DFT results

Sb2Si3O9 (space group P63/m) | r2SCAN+D4 | bulk modulus B_0 47 GPa
CuZr4S8 (space group P3m1) | r2SCAN | bulk modulus B_0 47 GPa
EuNiIn5 (space group P4/mmm), interstitial N | r2SCAN | binding energy of an extra nitrogen atom to the host lattice -0.75 eV | excess volume of the cell with one added N atom over the pristine cell 8.5 Å³ | change in total cell magnetisation on addition of one nitrogen atom 0.00 Bohr magnetons
γ-erbium pyrosilicate | HSE06 (remark: 4f levels left out) | calculated smallest direct band-gap energy E_g,dir 6.79 eV | calculated energy gap including spin-orbit interaction 6.72 eV
Fe6CoSi (space group P4/mmm) | r2SCAN | shear modulus 88 GPa | E 227 GPa
chalcopyrite copper aluminium disulphide | an optimally tuned hybrid with spin-orbit coupling | calculated energy band gap 3.56 eV; vs observed: band gap 3.5 eV (chalcopyrite, 298 K)
Cu16Cd7ZnO32 (space group I-4) | PBEsol | formation energy per atom -0.73 eV/atom
Li2AgSn2 (space group I41/amd) | r2SCAN+rVV10 | shear modulus 24 GPa | E 61 GPa
Ni2O(PO4) (space group Pnma) | r2SCAN | cell volume per atom 10.2 Å³ per atom
Nd7Se8 (space group Fm-3m) | r2SCAN+rVV10 | formation energy per atom -2.17 eV/atom
Pu2Cu7 (space group Cmcm) | r2SCAN | magnetic moment 1.28 μ_B/atom
Cs2SnO3 (cesium stannate) (space group Cmcm) | HSE06 | calculated energy band gap 4.19 eV